Calculated properties

At the HSE03 level, PbSn2Te3 [P6_322, hexagonal] shows a calculated Eg of 0.00 eV. According to PET-OMAD-S (machine-learned potential), Mg2SeS [P3m1, trigonal] (2/2 superlattice) has an atomic volume of 24.3 Å^3/atom. At the r2SCAN+rVV10 level, NiCu7 [Fm-3m] (on the lattice of PdCu7) shows a density of states within about 0.2 eV of the Fermi energy of 0.322 states/eV per atom and a largest local spin magnetic moment μ_spin of 0.000 μ_B. According to HSE06 hybrid DFT, Mn2B2Si [Cmmm, orthorhombic] ((001) plane strained biaxially by -1.6%) has a lowest Γ-point phonon frequency excluding acoustic modes (imaginary reported as negative) of 180.9 cm^-1.